First-principles data

As₃Co₂Fe₂PPd₄ (Fmm2), +2.4% shear strain between [010] and [001] by r²SCAN → electronic density of states near the Fermi level (within about 0.4 eV) 0.741 states/eV per atom, elastic strain energy 0.642 meV per atom, shear stress component 0.667 GPa
C₄H₅NO₄Se (P1̄) by LDA → directionally averaged hole effective mass (harmonic mean) 4.490 m0
BaBF5 (Pmn21) by HSE06 → largest B–ligand distance in the first coordination shell 1.414 Å
Sn2STe (P4/mmm) by LDA (remark: doubtful: it includes the strain energy of another functional's geometry) → formation energy per atom -0.31 eV/atom